First-principles data

We ran r2SCAN on HSE06 geometries on a nitrogen–scandium defect pair (N_i–Sc_Ga) in gallium(III) nitride (charge 0, spin 1/2, about C1 symmetry, nucleus: Ga with 4 N at 1.93 to 1.96 Å, 4.48 Å from the atom with the most spin) (remark: the isotropic part lacks core polarization; in a test radical the isotropic part was over 25% off the all-electron value) and found that its ⁶⁹Ga isotropic hyperfine coupling is 11.8 MHz and its dipolar hyperfine coupling T(⁶⁹Ga) (A∥ = A_iso + 2T) is 1.79 MHz.